{"compound": "Sn3GeS8", "system": "atomically thin sheet", "method": "DFT-r2SCAN", "electron affinity [eV]": 5.43}